Calculated properties

With r2SCAN, we obtain for GaZrSe [P4/nmm] a heat of formation of -1.08 eV/atom.

With r2SCAN, we obtain for Ca6Pd3Pt [P2_1/m] a volume per atom of 26.6 A^3/atom.